r2SCAN + T-matrix and Boltzmann transport gives substitutional Sb on the Al site (Sb(Al)) in α-Al2O3 (space group R-3c) (1E20 defects/cm3 of charge -2, Sb relaxes away from the ideal site, no phonon scattering by carriers, direction-averaged) (remark: this method missed its lab check on dopants that give free carriers; the defect's scattering is probably a little low; may not be converged in the phonon mesh; the change in the bonds probably reaches beyond the atoms calculated) a lattice thermal conductivity at 300 K (with only the defect's force-constant change) of 27.5 W/(m K).
HSE06 (partly with r2SCAN force constants) + T-matrix and Boltzmann transport predicts that substitutional As on the B site (As(B)) in cubic BN (space group F-43m) (q = +1, 1 unpaired spin, without phonon-carrier scattering) (remark: the same calculation in r2SCAN missed its lab check on dopants that give free carriers; the defect's scattering is probably a little low; leaves out scattering by the defect's spin or reorientation; from a small supercell, whose images affect the defect strongly) has a lattice thermal conductivity at 300 K (1e17 defects/cm³) of 899 W/(m K), a lattice thermal conductivity at 300 K (1e18 defects/cm³) of 859 W/(m K), a lattice thermal conductivity at 300 K (1e19 defects/cm³) of 677 W/(m K), a lattice thermal conductivity at 300 K (1e20 defects/cm³) of 329 W/(m K) and a lattice thermal conductivity at 300 K (1e21 defects/cm³) of 102 W/(m K).
PBEsol (partly with r2SCAN force constants) + T-matrix and Boltzmann transport gives substitutional Br on the C site (Br(C)) in 4H-SiC (space group P63mc) (4H, hex. C site, net charge +3, 1E+20 defects/cc, excl. free-carrier scattering, orientation avg.) (remark: the same calculation in r2SCAN missed its lab check on dopants that give free carriers; the defect's scattering is probably a little low; from a small supercell, whose images affect the defect strongly) a lattice thermal conductivity at 300 K (with only the defect's force-constant change) of 255 W/(m K).
PBEsol (partly with r2SCAN force constants) + T-matrix and Boltzmann transport predicts that Al at an interstitial site (Al(i)) in cubic C (space group Fd-3m) (charge state +2, 1 unpaired electron, free-carrier scattering neglected, defect concentration 1 × 10²⁰ cm⁻³) (remark: the same calculation in r2SCAN missed its lab check on dopants that give free carriers; leaves out scattering by the defect's spin or reorientation; from a small supercell, whose images affect the defect strongly) has a lattice thermal conductivity at 300 K (free paths limited by boundaries to 20 nm) of 56.5 W/(m K), a lattice thermal conductivity at 300 K (free paths limited by boundaries to 100 nm) of 129 W/(m K) and a lattice thermal conductivity at 300 K (free paths limited by boundaries to 1000 nm) of 234 W/(m K).
PBEsol (partly with r2SCAN force constants) + T-matrix and Boltzmann transport gives interstitial H in ZnInGaO4 (space group R3m) (ordered model, charge +1, no free-carrier scattering, averaged over directions) (remark: the same calculation in r2SCAN missed its lab check on dopants that give free carriers; the defect's scattering is probably a little low; the real, disordered material conducts heat much less well; rough, as an atom is too loosely held to be harmonic) a lattice thermal conductivity at 300 K (1e17 defects/cm³) of 23.2 W/(m K), a lattice thermal conductivity at 300 K (1e18 defects/cm³) of 23.1 W/(m K), a lattice thermal conductivity at 300 K (1e19 defects/cm³) of 21.9 W/(m K), a lattice thermal conductivity at 300 K (1e20 defects/cm³) of 16.8 W/(m K) and a lattice thermal conductivity at 300 K (1e21 defects/cm³) of 8.83 W/(m K).
r2SCAN + T-matrix and Boltzmann transport predicts that substitutional Sn on the Al site (Sn(Al)) in wurtzite AlN (1E20 defects/cc, defect charge -1, free-carrier scattering off) (remark: this method missed its lab check on dopants that give free carriers; the defect's scattering is probably a little low) has a lattice thermal conductivity at 300 K (perpendicular to c) of 92.8 W/(m K) and a lattice thermal conductivity at 300 K (along c) of 98.7 W/(m K).
HSE06 (partly with r2SCAN force constants) + T-matrix and Boltzmann transport gives substitutional Ge on the Si site (Ge(Si)) in beta-Si3N4 (space group P63/m) (orientationally averaged, 1×10²⁰ cm⁻³ defects in the -2 charge state, Ge displaced on relaxation into an interstitial–vacancy-like pair, without phonon–carrier scattering) (remark: the same calculation in r2SCAN missed its lab check on dopants that give free carriers; may not be converged in the phonon mesh; this method makes the pure crystal's conductivity far too high) a lattice thermal conductivity at 300 K (with only the defect's mass change) of 123 W/(m K).
PBEsol (partly with r2SCAN force constants) + T-matrix and Boltzmann transport predicts that P on Ga's site in wurtzite GaN (space group P63mc) (charge +2, no free-carrier scattering, 1e20 defects/cm³, averaged over directions) (remark: the same calculation in r2SCAN missed its lab check on dopants that give free carriers; the defect's scattering is probably a little low) has a lattice thermal conductivity at 300 K (free paths limited by boundaries to 20 nm) of 15.9 W/(m K), a lattice thermal conductivity at 300 K (free paths limited by boundaries to 100 nm) of 35.8 W/(m K) and a lattice thermal conductivity at 300 K (free paths limited by boundaries to 1000 nm) of 75.5 W/(m K).